Calculated properties

crystal; symmetry; case; method; remark; ΔEB(Ge 2p) relative to the perfect crystal (initial state, mean of 3 atoms 2.4 Å from the defect centre) [eV]; initial-state Ge 2p BE shift vs. pristine bulk (one atom, 2.7 Å from defect center) [eV]; initial-state Ge 2p BE shift vs. pristine bulk (one atom, 3.8 Å from defect center) [eV]; ΔEB(Ge 2p) relative to the perfect crystal (initial state, mean of 6 atoms 3.9 Å from the defect centre) [eV]; ΔEB(Ge 2p) relative to the perfect crystal (initial state, mean of 3 atoms 4.3 Å from the defect centre) [eV]; initial-state Ge 2p BE shift vs. pristine bulk (one atom, 5.0 Å from defect center) [eV]
diamond-cubic germanium; Fd3̄m, cubic; F–B complex (Fᵢ–B_Ge), defect charge 0, lattice constants taken from experiment; DFT-r2SCAN; "such values missed their lab check; one k-point can split like atoms by about 0.3 eV"; -0.24; 0.88; 0.04; 0.03; -0.13; -0.08